Simulation summary

SrTiPt₂Al [No. 119] was studied in LDA, where its DOS near E_F (about ±0.4 eV) equals 0.936 states/eV per atom. TiCo₂Al₂ [No. 139] was studied in r²SCAN, where its DOS near E_F (about ±0.4 eV) equals 0.828 states/eV per atom, its spin polarization P close to the Fermi level equals -41.76 % and its maximum spin magnetic moment on a single atom equals 1.738 Bohr magnetons. Within PBEsol, Ag₅Cd [No. 12] is found to have a DOS near E_F (about ±0.4 eV) of 0.275 states/eV per atom. Hg substituting for Zn in Mg2Zn3Al [R-3m] (1 in 12) was studied in optPBE-vdW, where its DOS near E_F (about ±0.4 eV) equals 0.349 states/eV per atom. Within BLYP, CsCl-type NiMn is found to have a DOS near E_F (about ±0.4 eV) of 0.833 states/eV per atom, a spin polarization P close to the Fermi level of -43.60 % and a maximum spin magnetic moment on a single atom of 3.401 Bohr magnetons. LaAgAl₄Ge₂ [No. 166] was studied in WC, where its DOS near E_F (about ±0.4 eV) equals 0.265 states/eV per atom. A Br atom occupying a S lattice site in YPd₃S₄ [No. 223] (1 in 16) was studied in r2SCAN+D3(BJ), where its DOS near E_F (about ±0.4 eV) equals 0.284 states/eV per atom. A neutral vacancy on the Os sublattice in Sr₂TiOsO₆ [No. 225] (40-atom cell) was studied in r2SCAN+D3(BJ), where its DOS near E_F (about ±0.4 eV) equals 0.456 states/eV per atom. Within HSE06, a Sb atom occupying a Ti lattice site in cubic Laves phase TiCr₂ (25% Sb) is found to have a DOS near E_F (about ±0.4 eV) of 0.397 states/eV per atom. Within LDA, V₃Mo₃Sb₂ [No. 155] is found to have a DOS near E_F (about ±0.4 eV) of 0.644 states/eV per atom. A Cd atom occupying an In lattice site in Mg₂Y₃In [No. 164] (25% Cd) was studied in HSE06, where its DOS near E_F (about ±0.4 eV) equals 0.654 states/eV per atom. A Pb atom occupying a Sb lattice site in CdSb₂ [No. 164] (1 in 18) was studied in BEEF-vdW, where its DOS near E_F (about ±0.4 eV) equals 0.439 states/eV per atom. Within r²SCAN, an Au atom occupying an Ag lattice site in Ru₆CoAg [No. 123] (1 in 4) is found to have a DOS near E_F (about ±0.4 eV) of 1.215 states/eV per atom. RuCu₂Al₆ [No. 164] was studied in r²SCAN, where its DOS near E_F (about ±0.4 eV) equals 0.372 states/eV per atom. Within optB86b-vdW, a Bi atom occupying a Sb lattice site in Mg₈LaSb₆ [No. 148] (1 in 12) is found to have a DOS near E_F (about ±0.4 eV) of 0.230 states/eV per atom. Within HSE12s, a neutral vacancy on the Al sublattice (next to 4 Al, 4 Nb and 4 Ni) in NbMoNi₂Al₄ [No. 115] (32-atom cell) is found to have a DOS near E_F (about ±0.4 eV) of 0.588 states/eV per atom. L12 TiPd₃ was studied in r2SCAN+SOC, where its DOS near E_F (about ±0.4 eV) equals 0.808 states/eV per atom. A P atom occupying a B lattice site (site 1 of 3) in yttrium tetraboride [No. 127] (1 in 32) was studied in LDA, where its DOS near E_F (about ±0.4 eV) equals 0.132 states/eV per atom. Within PBEsol, a neutral B-on-P antisite (site 3 of 6) in GaB5P6 [Cm] (24-atom cell) is found to have a DOS near E_F (about ±0.4 eV) of 0.154 states/eV per atom. Within HSE06, a neutral Ca-on-Au antisite defect in CaAu₂In [No. 225] (32-atom cell) is found to have a DOS near E_F (about ±0.4 eV) of 0.342 states/eV per atom. TaNb5Al7 [R3m] was studied in r²SCAN, where its DOS near E_F (about ±0.4 eV) equals 0.571 states/eV per atom and its energy relative to the composition-weighted average of Ta₆Al₇ and Nb₆Al₇ in their R3̄m forms equals 1.529 meV per atom. Within r2SCAN+D3(BJ)-ATM, a Te atom occupying a Se lattice site (site 2 of 2) in Y₈GaP₃Se₄ [No. 166] (1 in 8) is found to have a DOS near E_F (about ±0.4 eV) of 0.275 states/eV per atom. BaMgGa₄ [No. 191] was studied in PBEsol, where its DOS near E_F (about ±0.4 eV) equals 0.469 states/eV per atom. Within PBEsol, a neutral P vacancy in CaPt3P [Pm] (30-atom cell) is found to have a DOS near E_F (about ±0.4 eV) of 0.347 states/eV per atom. Within rVV10, Ta₂Mo₃S₅Se₅ [No. 1] is found to have a DOS near E_F (about ±0.4 eV) of 0.424 states/eV per atom. A Na atom occupying an Ag lattice site in Ti₂Ag [No. 139] (1 in 9) was studied in vdW-DF3-opt2, where its DOS near E_F (about ±0.4 eV) equals 0.887 states/eV per atom. A Sb atom occupying an As lattice site (next to 1 As and 3 Re) in Re₃As₇ [No. 229] (1 in 28) was studied in r²SCAN, where its DOS near E_F (about ±0.4 eV) equals 0.456 states/eV per atom. NbW₃MoC₅ [No. 156] was studied in PBEsol, where its DOS near E_F (about ±0.4 eV) equals 0.300 states/eV per atom. Within r²SCAN, TaMoIr₂Co₄ [No. 38] is found to have a DOS near E_F (about ±0.4 eV) of 0.624 states/eV per atom, a spin polarization P close to the Fermi level of -23.17 % and a maximum spin magnetic moment on a single atom of 1.240 Bohr magnetons. Within PBEsol, a neutral Cu-on-Pd antisite defect (site 1 of 3) in Pd₃CuO₆ [No. 146] (40-atom cell) is found to have a DOS near E_F (about ±0.4 eV) of 0.560 states/eV per atom. TiV₃O₆ [No. 160] was studied in r2SCAN+rVV10 (remark: doubtful: the cells may be in different spin or electronic states, so their differences needn't come from the stated change), where its DOS near E_F (about ±0.4 eV) equals 0.385 states/eV per atom. The neutral N self-interstitial in Ti₈N₄O [No. 115] (26-atom cell) was studied in r²SCAN, where its DOS near E_F (about ±0.4 eV) equals 0.544 states/eV per atom.